First-principles data

1. Li2NpMoO6 in R3: r2SCAN electron effective mass 3.10 mₑ
2. orthorhombic Rb2Au2ZrTe4 in C222: r2SCAN+rVV10 electron effective mass 0.56 mₑ
3. tetragonal ZrOTe in P4/nmm: r2SCAN+rVV10 electron effective mass 1.20 mₑ
4. CuHgPaTe3 in P21/m: r2SCAN+rVV10 electron effective mass 9.60 mₑ
5. monoclinic CsSbP2S7 in C2: r2SCAN+rVV10 electron effective mass 1.70 mₑ
6. AgC2N5 in P21/c: r2SCAN electron effective mass 9.70 mₑ
7. rhombohedral K2EuBe2F8 in R-3m: r2SCAN electron effective mass 0.60 mₑ
8. tetragonal NiIrSbO6 in P42nm: r2SCAN+U electron effective mass 2.20 mₑ
9. BaSrAuAs in F-43m: r2SCAN+rVV10 electron effective mass 0.17 mₑ
10. monoclinic Li4RhZrO6 in C2: r2SCAN electron effective mass 10.00 mₑ
11. CsVS3 in P-1: r2SCAN+rVV10 electron effective mass 5.90 mₑ
12. monoclinic LaIO5 in C2/c: r2SCAN electron effective mass 0.57 mₑ
13. orthorhombic CsGdCdSe3 in Cmcm: r2SCAN+rVV10 electron effective mass 36.00 mₑ
14. triclinic ZnV4(PO4)6 in P-1: r2SCAN+U electron effective mass 5.10 mₑ
15. orthorhombic Rb2KF3 in Immm: r2SCAN electron effective mass 0.51 mₑ
16. C7H12O2 in P21: r2SCAN+rVV10 electron effective mass 9.00 mₑ
17. tetragonal NaCuC2 in P4/mmm: r2SCAN electron effective mass 0.35 mₑ
18. triclinic K4PaO5 in P-1: r2SCAN electron effective mass 19.00 mₑ
19. tetragonal CsBr2 in I4/mmm: r2SCAN+rVV10 electron effective mass 1.50 mₑ
20. Rb3SiS3 in C2/m: r2SCAN+rVV10 electron effective mass 0.62 mₑ
21. monoclinic trilithium tantalate in P2/c: r2SCAN electron effective mass 1.60 mₑ
22. monoclinic Tl3Y2BiSe6 in C2/m: r2SCAN+rVV10 electron effective mass 0.26 mₑ
23. rhombohedral BiSbTe2S in R3m: r2SCAN+rVV10 electron effective mass 0.13 mₑ
24. Rb4CaBr6 in R-3c: r2SCAN+rVV10 electron effective mass 0.38 mₑ